{"formula": "Ba₃SrNb₂O₉", "sg": "P3̄m1, trigonal", "case": "uniaxially strained by -1.2% along [112̄0]", "xc": "GGA-PBEsol", "calculated band gap [eV]": 3.05}
{"formula": "Mo₂STe₃", "sg": "P6̄m2, hexagonal", "case": "P3m1 ordered phase, 12% dissimilar pairs", "xc": "LDA", "remark": "doubtful: a label or description may not fit the structure that was computed", "energy relative to the P3m1 order with 22% unlike pairs [meV/atom]": 11.11}
{"formula": "MgSn₂ZnTe₄", "sg": "Pmm2, orthorhombic", "xc": "r²SCAN", "volume [Å³ per atom]": 35.6}
{"formula": "Ca2MnI6", "sg": "P-31m", "xc": "r²SCAN+rVV10", "lowest optical phonon at the zone centre (negative if imaginary) [cm⁻¹]": 28.25}
{"formula": "ZnFeIr₂", "sg": "Fm3̄m, cubic", "xc": "LDA", "magnetic moment [μB per atom]": 1.00}
{"formula": "CaCuO₂", "sg": "Cmmm, orthorhombic", "case": "biaxially strained by +3% in the (010) plane", "xc": "HSE", "energy relative to the unstrained cell [meV/atom]": 17.98, "mean in-plane stress, positive in tension [GPa]": 7.784}
{"formula": "MnRhO₄", "sg": "P2₁, monoclinic", "xc": "BEEF-vdW", "remark": "doubtful: it includes the strain energy of another functional's geometry", "formation energy [eV per atom]": -1.12}
{"formula": "Sc₂CoRh₃Sn₂", "sg": "Fmmm, orthorhombic", "case": "uniaxially strained by +3% along [100]", "xc": "GGA-PBEsol", "density of states within about 0.2 eV of the Fermi level [states/eV per atom]": 0.530, "energy relative to the unstrained cell [meV/atom]": 4.445, "uniaxial stress, positive in tension [GPa]": 3.421}
{"formula": "Ru₂VO₆", "sg": "P4₂/mnm, tetragonal", "case": "same cell size and shape as Ta₂VO₆", "xc": "PET-OMat-S (machine-learned potential)", "bulk modulus [GPa]": 98}
{"formula": "MnFe₃Si₄", "sg": "R3, rhombohedral", "xc": "LDA", "density of states within about 0.2 eV of the Fermi level [states/eV per atom]": 0.863, "spin polarisation near the Fermi level [%]": -10.83, "largest spin moment on one atom [μB]": 0.316}
{"formula": "Ir₅Co₇", "sg": "P3m1, trigonal", "xc": "GGA-PBEsol", "remark": "not the ground state", "lattice constant a [Å]": 2.627, "lattice constant c [Å]": 24.50, "density [g/cm³]": 15.58, "mean distance to the nearest neighbour [Å]": 2.503}
{"formula": "ZrMoN₂", "sg": "P4/mmm, tetragonal", "xc": "MGGAC", "remark": "doubtful", "mean Fermi velocity [10⁵ m/s]": 4.807}
{"formula": "In2Ga2P3As", "sg": "Pm", "case": "+0.75% biaxial strain in the (001) plane", "xc": "r²SCAN+rVV10", "electron effective mass [electron masses]": 0.09}
{"formula": "La₂Cu₂Cd", "sg": "Immm, orthorhombic", "xc": "PBEsol+SOC", "density of states within about 0.2 eV of the Fermi level [states/eV per atom]": 0.776}
{"formula": "Ti₂PdNi₃Al₂", "sg": "P3m1, trigonal", "case": "uniaxially strained by -1% along [11̄00]", "xc": "PET-OMAD-S (machine-learned potential)", "energy relative to the unstrained cell [meV/atom]": 0.777, "uniaxial stress, positive in tension [GPa]": -1.832}
{"formula": "Sn₃S₂Se", "sg": "C2/c, monoclinic", "xc": "r²SCAN", "bulk modulus [GPa]": 52}